{"formula": "triclinic Sn₄CaSe₆", "sg": "#1", "xc": "r²SCAN+rVV10", "5s orbital population per Sn atom (occupied states)": 1.7, "DOS-weighted average of E − E_VBM over occupied Sn 5s states [eV]": -6.41, "5p orbital population per Sn atom (occupied states)": 1.9, "4p orbital population per Se atom (occupied states)": 4.6, "DOS-weighted average of E − E_VBM over occupied Se 4p states [eV]": -2.86}
{"formula": "Ba2PdPuO6", "sg": "R-3", "xc": "r²SCAN+U", "O quadrupolar coupling constant CQ (absolute value) [MHz]": 6.51, "highest ν_NQR(O) [MHz]": 1.95}